{"formula": "surface-hydroxylated m-HfO₂(1̄11) (2.3 OH_t and 2.3 OH_br per nm²)", "case": "surface O atom (bonded to H and 2 Hf; 0.3 Å below the adsorbate-free surface's top heavy atom) beside the adsorbed product of the step O-H* + RuCp2 → O-Ru(C5H5)* + CpH, coverage 0.76 per nm²", "xc": "HSE06 ΔSCF on r2SCAN+rVV10 geometries", "remark": "its lab check passed, but had no case like this; the product may have lower forms", "core-level O 1s binding energy (from the vacuum level of the adsorbate-free surface, calibrated to one measured line) [eV]": 536.32, "core-level O 1s binding-energy shift (relative to the substrate's own line) [eV]": 1.12}